PdAg2 in Pnma, (100) surface, 11.5 Å film by MACE-MPA-0 (machine-learned potential) -> specific surface energy 1.0 J/m2
hexagonal YCuSi in P-6m2 by hybrid DFT (HSE06) -> average DOS within approximately ±0.4 eV of the Fermi level 0.439 states/eV per atom
rhombohedral CaS2C2O6F6 in R-3, 2D sheet, 1 layer by HSE06+D3 (remark: doubtful: two programs disagree under rVV10) -> calculated minimum direct energy gap 8.589 eV
monoclinic BaAs2P in C2/m by DFT-PBEsol -> bulk elastic modulus 43 GPa
SrAgIn in P-62m, (10-10) surface, 20.2 Å film by r²SCAN+SOC -> E_vac − E_F 2.6 eV
trigonal ordered HfS0.75Se0.75Te0.5 in P3m1 by HSE12 -> average DOS within approximately ±0.4 eV of the Fermi level 0.091 states/eV per atom
orthorhombic Rb2CaSn in Cmcm by optB88-vdW -> V/N 49 Å^3/atom
monoclinic LiH3O2 in C2/m, neutral H monovacancy (site 1 of 2), 48-atom cell by HSE06+D3 (remark: doubtful: two programs disagree under rVV10) -> largest local magnetic moment (spin contribution) 0.600 μB
monoclinic NbSn2S4Se2 in C2/m, 2D sheet, 1 layer by HSE06+D3(BJ) (remark: doubtful: it includes the strain energy of another functional's geometry) -> ΔH_f -0.5 eV/atom
orthorhombic Ta4W3Ru in Pmmm, neutral N in an interstitial position, 32-atom cell by MVS -> average DOS within approximately ±0.4 eV of the Fermi level 0.453 states/eV per atom
BeCd3S2Te2 in R3m, neutral Be vacancy, 32-atom cell by r²SCAN+D3(BJ) (remark: doubtful: the run may have ended in a false, metastable or unconverged electronic or spin state) -> net spin magnetic moment per cell 0.222 μB, largest local magnetic moment (spin contribution) 0.049 μB
orthorhombic ordered Sn2SbTe0.5Se0.5 in Fmm2, neutral Te on the Sn site (next to 2 Sb, 2 Se and 2 Te), 32-atom cell, from the pure elements by DFT-PBEsol -> defect formation enthalpy ΔH_f 0.4 eV